First-principles data

crystal & symmetry & theory & result \\
\hline
HfIr6Ga5 & Immm, orthorhombic & DFT-r2SCAN & nearest neighbours (Ir–Ga) 2.60 Å; nearest neighbours (Hf–Ir) 2.73 Å \\
Y3Ga2Si2 & C2/m, monoclinic & DFT-r2SCAN & nearest neighbours (Ga–Si) 2.43 Å; nearest neighbours (Y–Si) 2.93 Å; nearest neighbours (Y–Ga) 2.99 Å \\
LiRaAs & P63/mmc, hexagonal & r2SCAN+rVV10 & nearest neighbours (Li–As) 2.70 Å; nearest neighbours (Li–Ra) 3.54 Å \\
NaTl2U3Se8 & R3m, rhombohedral & r2SCAN+rVV10 & nearest neighbours (U–Se) 2.78 Å; nearest neighbours (Na–Se) 2.92 Å; nearest neighbours (Tl–Se) 3.00 Å \\
Cs2SCl4 & I4/mmm, tetragonal & r2SCAN+rVV10 & nearest neighbours (S–Cl) 2.37 Å; nearest neighbours (Cs–Cl) 3.50 Å \\
CuAl6(PO4)4(OH)8·4H2O & P-1, triclinic & DFT-r2SCAN & nearest neighbours (H–O) 0.97 Å; nearest neighbours (P–O) 1.52 Å; nearest neighbours (Al–O) 1.81 Å; nearest neighbours (Cu–O) 1.90 Å \\
V6CoRu5 & Immm & DFT-r2SCAN & nearest neighbours (V–Co) 2.54 Å; nearest neighbours (V–Ru) 2.56 Å \\
Sc4C2F & R-3m, rhombohedral & DFT-r2SCAN & nearest neighbours (Sc–C) 2.21 Å; nearest neighbours (Sc–F) 2.49 Å \\
Na6MgS4 & P63mc, hexagonal & DFT-r2SCAN & nearest neighbours (Mg–S) 2.42 Å; nearest neighbours (Na–S) 2.74 Å \\
Tl3Ca2US6 & C2/m, monoclinic & r2SCAN+rVV10 & nearest neighbours (U–S) 2.62 Å; nearest neighbours (Ca–S) 2.82 Å; nearest neighbours (Tl–S) 3.15 Å \\
LaYAg2Bi4 & P4mm, tetragonal & r2SCAN+rVV10 & nearest neighbours (Ag–Bi) 2.95 Å; nearest neighbours (Bi–Bi) 3.19 Å; nearest neighbours (Y–Bi) 3.27 Å; nearest neighbours (La–Bi) 3.31 Å \\
CdGa2Br2Cl2 & C2/m, monoclinic & r2SCAN+rVV10 & nearest neighbours (Cd–Cl) 2.66 Å; nearest neighbours (Cd–Br) 2.76 Å; nearest neighbours (Ga–Cl) 2.77 Å \\